DFT results

formula; symmetry; functional; result
monoclinic titanium tantalum niobium carbide (TiTa₃NbC₄); No. 8; PET-OMat-S (machine-learned potential); "modulus of rigidity (Hill average) 147.2 GPa; VRH Young's modulus 367.8 GPa; max. Γ phonon freq. (computed cell) 723.1 cm^-1; alloy formation enthalpy from the I4/m parent compounds TiNb₄C₄ and TiTa₄C₄ -1.199 meV per atom; VRH Poisson's ratio 0.249; polycrystalline longitudinal sound velocity 6.329 km s⁻¹"
tetragonal intermetallic Nb₂MoZn; No. 123; PET-OMat-S (machine-learned potential); "modulus of rigidity (Hill average) 58.73 GPa; VRH Young's modulus 157.3 GPa; single-crystal elastic constant C11 263.5 GPa; single-crystal elastic constant C12 126.9 GPa; single-crystal elastic constant C13 119.3 GPa; single-crystal elastic constant C33 217.8 GPa"